| compound | symmetry | case | functional | remark | result |
|---|---|---|---|---|---|
| Mn3N2 | P4/mmm, no. 123 | point defect Ti_{Mn} (5-fold site), substitution level 1/24 | HSE06 hybrid DFT | - | net μ_spin per cell 3.692 μB; highest spin magnetic moment among all atomic sites 3.914 μB |
| Mg2Sc2Ni | Fmmm, no. 69 | - | DFT (PBEsol) | - | cell volume per atom 19.8 A^3/atom |
| GaAlSe3 | R3c, no. 161 | (11-20) face, t_film = 12.9 Å | r2SCAN meta-GGA | doubtful: the cells may differ in a second way, such as a distortion that only some of them made, so their differences needn't come from the stated change | conduction band minimum below the vacuum level 4.99 eV |
| Ba2Mg3Si4 | P-1, no. 2 | point defect Al_{Si} (site 2 of 4), substitution level 1/16 | r²SCAN+SOC | - | electronic density of states near the Fermi level (within about 0.4 eV) 0.230 states/eV per atom |
| SrO2 | - | (100) film, about 10 Å thick, with Se for the outermost O | optB86b-vdW | - | conduction band minimum below the vacuum level 3.79 eV |
| Sc4SSe5 | C2/m | - | BEEF-vdW | doubtful: the average over energy may be far from the value at the Fermi level itself, and can even change the other way | electronic density of states near the Fermi level (within about 0.4 eV) 0.149 states/eV per atom |
| Ta2NbWRu2 | Cmmm, no. 65 | (100) face, t_film = 8.9 Å | PET-OMAD-S (machine-learned potential) | - | surface energy per unit area 2.66 J/m² |
| ScAl2Si | I-4m2, no. 119 | (100) face, t_film = 7.7 Å | HISS | doubtful: it includes the strain energy of another functional's geometry | surface energy per unit area 1.34 J/m² |
| V13Pd3 | Amm2, no. 38 | neutral point defect Va_{V} (site 4 of 7), 32-atom simulation cell | DFT (PBEsol) | - | electronic density of states near the Fermi level (within about 0.4 eV) 1.095 states/eV per atom |
| wurtzite-stannite Ag2ZnGeS4 | - | point defect Cd_{Zn}, substitution level 1/4 | r2SCAN meta-GGA | - | ΔE_sub 0.27 eV |
| PdGa3Sn | P21/m | (010) surface, 3.9 Å film | DFT-LDA | - | electronic density of states near the Fermi level (within about 0.2 eV) 0.370 states/eV per atom |
| Mg3Y3Rh2Zn | P31m, no. 157 | point defect Ti_{Y}, substitution level 1/9 | HSE06 hybrid DFT | doubtful: it includes the strain energy of another functional's geometry | ΔE_sub 1.47 eV |
| Ga2AlBAs4 | Cm, no. 8 | (010) face, t_film = 5.7 Å | r2SCAN meta-GGA | - | surface energy per unit area 0.77 J/m² |
| ordered ReO3-type FeZrF6 | - | neutral point defect v_{F}, 32-atom simulation cell | r²SCAN+rVV10 | - | net μ_spin per cell 15 μB; highest spin magnetic moment among all atomic sites 3.582 μB |
| Ti2FeIr | Fm-3m, no. 225 | neutral point defect O_{i}, 32-atom supercell, elemental reference states | BEEF-vdW | doubtful: it includes the strain energy of another functional's geometry | ΔE_f -2.09 eV |
| GdNbO4 | C2/c | - | TASK | - | highest spin magnetic moment among all atomic sites 6.749 μB |
| Ba2FeNbO6 | Fm-3m | - | r2SCAN meta-GGA | not the ground state | highest spin magnetic moment among all atomic sites 4.120 μB |
| Ta3Mo | Imma, no. 74 | (001) face, t_film = 9.2 Å | HSE06 hybrid DFT | - | calculated electronic band gap 0.00 eV |
| LaYAsSb | R3m, no. 160 | neutral point defect Sb_{i}, 28-atom supercell, elemental reference states | HSE06 hybrid DFT | doubtful: it includes the strain energy of another functional's geometry | ΔE_f 2.66 eV |
| BaPdInSn2 | I4mm, no. 107 | (100) face, t_film = 4.8 Å | r²SCAN+SOC | doubtful: it includes the strain energy of another functional's geometry | surface energy per unit area 0.67 J/m² |
| Y3Sc7 | - | thin (100)-oriented layer, slab thickness ca. 8 Å, Miller indices {110} in the underlying cubic lattice, Ti substitution at the outermost Sc positions | DFT (PBEsol) | - | average nearest-neighbour interatomic distance 3.076 angstrom; thickness between the outermost atoms 6.540 angstrom; first-neighbor distance from a substitutional site to the film's host atoms 2.871 angstrom |
| 1T-TiSe2 | P-3m1, no. 164 | point defect Ir_{Ti}, substitution level 1/9 | optB88-vdW | doubtful: it includes the strain energy of another functional's geometry | ΔE_sub 3.16 eV |
| MgY3Zn4 | R-3m | neutral Zn vacancy (8-fold site), 32-atom cell, from the pure elements | BEEF-vdW | doubtful: it includes the strain energy of another functional's geometry | ΔE_f 1.28 eV |
| MgCo4Sn6 | I-42m, no. 121 | - | SevenNet-l3i5 (machine-learned potential) | - | ΔE_f -0.15 eV/atom |